Computed values

| Formula | System | Method | Remark | C_Q(¹⁷O) [MHz] |
|---|---|---|---|---|
| amorphous indium gallium zinc oxide with an atomic ratio of In:Ga:Zn = 3:2:1 | O atom (bonded to 3 In and 1 Zn; 3.37 Å from the defect) at interstitial H (charge -1; as a hydroxyl; nearest metals Ga at 2.4 Å, In at 2.8 Å, Zn at 2.9 Å, Zn at 3.0 Å and Ga at 3.6 Å) | HSE06 on r²SCAN geometries | such values missed their lab check; a learned potential made the glass; it may ionize in a larger cell; metals trap two of the electrons, and in HSE06 such forms are almost never as stable as charge +1; includes a lasting rearrangement of the glass | -2.70 |
| amorphous In-Ga mixed oxide with a molar In-to-Ga ratio of 2:1 | O atom (bonded to 2 In and 2 Ga at 2.04 to 2.19 Å), defect-free quenched configuration #6 | HSE06 on r²SCAN geometries | such values missed their lab check; a learned potential made the glass | 1.67 |